First-principles data

Cu6GaIn in Pmm2 was studied in r2SCAN meta-GGA, where its mean net atomic charge of Cu from Bader analysis equals -0.10 e, its mean net atomic charge of In from Bader analysis equals 0.37 e and its mean net atomic charge of Ga from Bader analysis equals 0.22 e.
Within r²SCAN+rVV10, C8H12Br4Se in P-1 is found to have a mean net atomic charge of C from Bader analysis of -0.03 e, a mean net atomic charge of H from Bader analysis of 0.06 e, a mean net atomic charge of Se from Bader analysis of 0.40 e and a mean net atomic charge of Br from Bader analysis of -0.21 e.